First-principles data

harmonic transition-state theory on r2SCAN+rVV10//rev-vdW-DF2 run on the reaction CHCC* → CHC* + C* on Ru(10-11) (remark: the same calculation in rev-vdW-DF2 missed its lab check on barriers) finished: log10(kf/s⁻¹) at 200 °C = 4.2, log10(kf/s⁻¹) at 300 °C = 5.7, log10(kf/s⁻¹) at 400 °C = 6.8, log10 of the reverse rate coefficient in s⁻¹ per surface site at 300 °C, for unit coverages of the reacting species = -3.3
harmonic transition-state theory on RPBE//rev-vdW-DF2 run on the reaction MoOBr4* → MoBr4* + O* on Mo(321) (remark: only an estimate, as no saddle converged; further bonds break past the saddle) finished: log10(kf/s⁻¹) at 200 °C = 11.0, log10(kf/s⁻¹) at 300 °C = 11.3, log10(kf/s⁻¹) at 400 °C = 11.4, log10 of the reverse rate coefficient in s⁻¹ per surface site at 300 °C, for unit coverages of the reacting species = -1.4, log₁₀ of the surface reaction probability per collision from the gas phase at 300 °C = 0.0
harmonic transition-state theory on rev-vdW-DF2 run on dissociation step *CCO → *CO + *C on the (211) facet of Rh (remark: this method missed its lab check on barriers) finished: log10(kf/s⁻¹) at 200 °C = 8.7, log10(kf/s⁻¹) at 300 °C = 9.5, log10(kf/s⁻¹) at 400 °C = 10.1, log10 of the reverse rate coefficient in s⁻¹ per surface site at 300 °C, for unit coverages of the reacting species = 0.7